According to PBEsol, substitutional Si on the Sn site (5-fold site) in Ba2Pd4AuSn3 (P-4m2) (with 8.33% silicon) has a density of states within about 0.4 eV of the Fermi level of 0.526 states/eV per atom.
According to PBEsol, neutral antisite Ta on the Al sublattice in YTaAl (P4/nmm) (supercell of 24 atoms) has a density of states within about 0.4 eV of the Fermi level of 0.944 states/eV per atom.
According to optPBE-vdW, substitutional Hf on the Zr site in YZr2Zn9 (C2/m) (sublattice concentration 1/6) has a density of states within about 0.4 eV of the Fermi level of 0.678 states/eV per atom.
According to r²SCAN, the neutral In vacancy in CaCu4In (F-43m) (supercell of 24 atoms) has a density of states within about 0.4 eV of the Fermi level of 0.397 states/eV per atom.
At the r²SCAN+D3(BJ)-ATM level, the neutral Ti vacancy (site 2 of 4) in Ti4V2C3N3 (P4mm) (supercell of 48 atoms) shows a density of states within about 0.4 eV of the Fermi level of 0.392 states/eV per atom.
At the optB88-vdW level, ZrIrSn (P-62c) shows a density of states within about 0.4 eV of the Fermi level of 0.383 states/eV per atom.
According to HSE06, the neutral Sc vacancy (site 1 of 2) in Sc4SnC2Sb (P-6m2) (supercell of 32 atoms) has a density of states within about 0.4 eV of the Fermi level of 0.221 states/eV per atom.
According to r²SCAN+rVV10, Y4CoCu3 (Pmm2) has a density of states within about 0.4 eV of the Fermi level of 0.798 states/eV per atom.
At the AM05+U level, substitutional Pb on the Bi site in BiInNi2O6 (R3) (sublattice concentration 1/4) shows a density of states within about 0.4 eV of the Fermi level of 0.316 states/eV per atom, a spin polarisation near the Fermi level of 46.69 %, a net spin moment of the cell of 9.484 μB and a largest spin moment on one atom of 1.636 μB.
At the optB88-vdW level, Sn3Ge8Si3 (Cm) shows a density of states within about 0.4 eV of the Fermi level of 0.082 states/eV per atom.
According to r²SCAN, L12 TiPd3 (Pm-3m) (remark: doubtful: the average over energy may be far from the value at the Fermi level itself, and can even change the other way) has a density of states within about 0.4 eV of the Fermi level of 0.815 states/eV per atom.
According to TM, the neutral Ge vacancy in Zr3CuAl3Ge2 (P-62m) (supercell of 27 atoms) has a density of states within about 0.4 eV of the Fermi level of 0.545 states/eV per atom.
According to r²SCAN, Ti8FeCo3In4 (P1) has a density of states within about 0.4 eV of the Fermi level of 0.807 states/eV per atom and an energy of mixing from Ti2CoIn and Ti2FeIn in the C2/m structure of 3.430 meV/atom.
At the optB88-vdW level, a neutral Cu-on-Ti antisite (next to 4 Cu and 8 Ti) in Ti3Cu (P4/mmm) (32-atom cell) (remark: doubtful: the average over energy may be far from the value at the Fermi level itself, and can even change the other way) shows a density of states within about 0.4 eV of the Fermi level of 1.068 states/eV per atom.
According to HSE06+D3(BJ), the neutral Se vacancy (site 1 of 3) in PtNb2Se6 (C2/m) (supercell of 27 atoms) has a density of states within about 0.4 eV of the Fermi level of 0.226 states/eV per atom.
According to HSE06, substitutional Nb on the W site in W2N3 (ditungsten trinitride) (P6_3/mmc) (sublattice concentration 1/16) has a density of states within about 0.4 eV of the Fermi level of 0.270 states/eV per atom.
At the PBEsol level, Mn substituting for Ni in Ti4NiCu (P4/mmm) (1 in 4) shows a density of states within about 0.4 eV of the Fermi level of 0.847 states/eV per atom.
At the HSE06 level, a neutral Pt self-interstitial in Pt3CuAl6 (P3m1) (supercell of 40 atoms) shows a density of states within about 0.4 eV of the Fermi level of 0.154 states/eV per atom.
At the PBEsol level, Ag substituting for Ir in MoIr3 (P63/mmc) (1 in 18) shows a density of states within about 0.4 eV of the Fermi level of 0.661 states/eV per atom.
At the PBEsol level, Sc2Au3In (P-3m1) shows a density of states within about 0.4 eV of the Fermi level of 0.512 states/eV per atom, a shear modulus (Hill average) of 31.47 GPa, a Young's modulus (Hill average) of 86.44 GPa, an elastic constant C11 of 179.7 GPa, an elastic constant C12 of 96.98 GPa and an elastic constant C13 of 74.55 GPa.
At the PBEsol level, substitutional Ag on the Al site (11-fold site) in Cu2Al3 (P-3m1) (sublattice concentration 1/18) shows a density of states within about 0.4 eV of the Fermi level of 0.255 states/eV per atom.
According to PBEsol, the neutral Ba vacancy in BaInO3 (Pm-3m) (supercell of 35 atoms) has a density of states within about 0.4 eV of the Fermi level of 1.030 states/eV per atom.
According to PBEsol, neutral antisite Cu on the In sublattice in Au7CuIn2Sb2 (C2/m) (supercell of 24 atoms) has a density of states within about 0.4 eV of the Fermi level of 0.412 states/eV per atom.
At the HSE06 level, Ti substituting for Hf in HfPd5Al (P4/mmm) (25% Ti) shows a density of states within about 0.4 eV of the Fermi level of 0.152 states/eV per atom.
At the HSE06 level, the neutral Ru vacancy in RuPd7 (Fm-3m) (supercell of 32 atoms) shows a density of states within about 0.4 eV of the Fermi level of 1.121 states/eV per atom.
At the r²SCAN+D3(BJ) level, Ti2Mo2SSe7 (P3m1) shows a density of states within about 0.4 eV of the Fermi level of 0.267 states/eV per atom.
At the r²SCAN level, neutral antisite Ag on the Au sublattice (next to 6 Ag, 4 Au and 2 Ga) in Au5Ag6Ga (C2/m) (supercell of 36 atoms) shows a density of states within about 0.4 eV of the Fermi level of 0.273 states/eV per atom.
According to PBEsol, substitutional Al on the B site in W2B (ditungsten boride) (I4/mcm) (sublattice concentration 1/8) has a density of states within about 0.4 eV of the Fermi level of 0.556 states/eV per atom.
According to HSE06, Ba3ZrRu2O9 (P6_3/mmc) (remark: doubtful: the run may have ended in a false, metastable or unconverged electronic or spin state) has a density of states within about 0.4 eV of the Fermi level of 0.327 states/eV per atom.
According to r²SCAN, BaPd2Bi3 (R-3m) has a density of states within about 0.4 eV of the Fermi level of 0.364 states/eV per atom.
At the r²SCAN level, substitutional Rb on the Ba site (site 1 of 2) in 9R-barium ruthenate (with 16.7% rubidium) shows a density of states within about 0.4 eV of the Fermi level of 0.551 states/eV per atom.
According to PBEsol, CaPtZnAl2 (I4mm) has a density of states within about 0.4 eV of the Fermi level of 0.477 states/eV per atom.